- gaseous SiH2F(NsBu2), name: (di-sec-butylamino)fluorosilane: binary-encounter-Bethe (BEB) theory on G0W0 levels//ωB97X-D3(BJ) (remark: not checked against measurements) total ionization cross section at an incident electron energy of 70 eV 29.8 Å², total ionization cross section at an incident electron energy of 100 eV 29.1 Å², total ionization cross section at an incident electron energy of 200 eV 23.2 Å², total ionization cross section at an incident electron energy of 500 eV 13.7 Å², total ionization cross section at an incident electron energy of 1000 eV 8.29 Å²
- aminated monoclinic HfO2(001) slab with 3.8 NH2 and 3.8 OH per nm², both in bridge sites, C atom (bonded to 3 H and O) of intact adsorbed MeOH, coverage 0.95 per nm²: r2SCAN+rVV10 (remark: the surface is metastable, as it has a lower form) bond distance R(C–H) 1.09 Å, bond distance R(C–O) 1.43 Å, vertical distance above the highest heavy atom of the adsorbate-free surface 2.0 Å
- surface reaction MoO2F2(ads) + Zn(ads) → MoO2F(ads) + ZnF(ads) on Mo(110) bearing 14.3 preadsorbed Zn per nm², 1.12 nm² cell: optB88-vdW//rev-vdW-DF2 (remark: the same calculation in rev-vdW-DF2 missed its lab check on clean surfaces' barriers; the clean surface's value is doubtful; the barrier may be too low, as DFT didn't follow the whole path; only an estimate, as no saddle converged) TS energy shift, covered minus clean surface, gas-referenced 3.03 eV
- Ni_4 cluster on β-Si3N4(10-10) with 4.5 NH2 and 4.5 NH groups per nm², lowest form found, unreacted with the surface: rev-vdW-DF2 (remark: the same calculation in r2SCAN+rVV10 missed its lab check; an atom lies within the surface) E/atom above the bulk metal 1.91 eV
- a single V adatom on bare TiN(111), ending in Ti: rev-vdW-DF2 adatom–Ti bond length (shortest) at the lowest-barrier diffusion transition state 2.54 Å, hTS of the easiest hop (zero at the clean surface's outermost atom) 1.99 Å, q_Bader at the saddle point of the easiest hop -0.29 e, Hirshfeld spin moment (absolute value) of the diffusing adatom at the top of the lowest hopping barrier 2.78 μ_B
- H loss from Ni(CH2CHCH2)2* to give Ni(CH2CHCH2)(CH2CCH2)* and H* on the Si-terminated (111) facet of NiSi2 already carrying 7.8 Cl adatoms per nm², 1.15 nm² cell: harmonic transition-state theory on RPBE//rev-vdW-DF2 (remark: the surface itself rearranges; the layer rearranges into a higher form than its reference, and a lower one may exist; may be too fast, as any rise to the separated fragments isn't counted) decadic logarithm of the reactive sticking coefficient at 300 °C in the absence of blocking by the layer -39.3
- N vacancy with added H and F near the interface of Al2O3 on GaN(0001), 1.5 Å into the GaN from interface 1, the Ga face, (0001), of GaN against Al2O3: HISS (remark: one site in one model; the defect moves or rebonds away from this site; includes a wider rearrangement of the stack; its depth differs with its charge; not checked against measurements) ΔE_rxn for passivation against H2 and F2 molecules at a mid-gap EF of GaN (negative exothermic) -3.49 eV, passivation reaction energy (negative if exothermic) from HF (Fermi level at mid-gap of GaN) -0.45 eV
- Ruddlesden-Popper Ba4Hf3O10, (001) film at 0% biaxial strain, space group I4/mmm: DD-PBE0 on r2SCAN+rVV10 geometries (remark: not checked against measurements) calculated band gap Eg 5.64 eV